DFT results

1. monoclinic Bi₂Se₃O₁₀(100) with a bcc K(110) overlayer: r2SCAN+rVV10 with HSE06 band edges (remark: this method failed a lab check: a barrier's change between two metals on one substrate) n-type barrier height 0.529 eV, p-type barrier height 4.16 eV
2. film of monoclinic Pt₆Si₅(001) on cubic BeS(111)B: r2SCAN+rVV10 (remark: this method failed a lab check: work of separation) work of separation per unit area 1.62 J/m^2
3. film of tetragonal CuAlS₂(101) on tetragonal AlInP₂(100) [zincblende (110)]: r2SCAN+rVV10 work of separation per unit area 1.12 J/m^2, shortest interatomic distance across the interface 2.18 Å, interface dipole 0.0124 eV
4. P63/mmc K3Sb(0001) on Fd-3m Ge(111): r2SCAN+rVV10 work of separation per unit area 0.804 J/m^2, shortest interatomic distance across the interface 2.64 Å, interface dipole -2.65 eV
5. film of tetragonal WO₃(001) on PbFCl-type NdSF(001): r2SCAN+rVV10 work of separation per unit area 0.713 J/m^2, shortest interatomic distance across the interface 2.29 Å
6. film of rhombohedral MoB₂(10-14) on rhombohedral RbHoS₂(10-14): r2SCAN+rVV10 shortest interatomic distance across the interface 2.58 Å, interface dipole 1.62 eV
7. I4/mcm Cr5B3(001) on Fm-3m LiBr(100): r2SCAN+rVV10 shortest interatomic distance across the interface 2.69 Å, interface dipole 1.77 eV
8. hexagonal BeO(11-20)/monoclinic BiO₂(001) junction: r2SCAN+rVV10 with HSE06 band edges valence-band edge of the film above that of the substrate -0.335 eV, conduction-band edge of the film above that of the substrate 6.95 eV
9. I41/a CaWO4(001) on Cmcm Ta3N5(110): r2SCAN+rVV10 work of separation per unit area 1.17 J/m^2, shortest interatomic distance across the interface 1.82 Å, interface dipole 0.212 eV
10. film of mullite-type Bi₂Al₄O₉(100) on tetragonal CuAlS₂(101), coincidence cell 2: r2SCAN+rVV10 work of separation per unit area 0.641 J/m^2, shortest interatomic distance across the interface 1.80 Å, interface dipole -2.25 eV
11. intermetallic Er₂OsAl₃ [No. 194]: r2SCAN ρ 9.02 g/cm3, energy relative to competing phases -113 meV per atom, D(EF) 0.53 per eV per atom
12. cobalt metal [No. 225], partner: Cu(001), face: (0 0 1): r2SCAN+rVV10 r2SCAN+rVV10 work of adhesion Wad with Cu(001) 4.41 J/m^2, wetting ratio with the copper (001) surface calculated using r2SCAN with the rVV10 van der Waals correction 1.077, γ_int with Cu(001) (r²SCAN+rVV10) 0.48 J/m^2
13. film of bcc Na(100) on antifluorite Rh₂P(110), coincidence cell 3: r2SCAN+rVV10 work of separation per unit area 1.59 J/m^2, shortest interatomic distance across the interface 2.83 Å, Φ(film) − Φ(substrate) -2.18 eV
14. nickel chromium sulfide Ni₂CrS₄ [No. 74]: r2SCAN+rVV10 net magnetic moment μ 0.31 μB per atom
15. Pmmn RuB2(110) on P-3m1 CaZn2As2(10-11): r2SCAN+rVV10 (remark: this method failed a lab check: work of separation) work of separation per unit area 1.28 J/m^2
16. film of tetragonal PdSe(001) on tetragonal Rb₂HgO₂(001): r2SCAN+rVV10 work of separation per unit area 0.651 J/m^2, shortest interatomic distance across the interface 2.06 Å, interface dipole 2.78 eV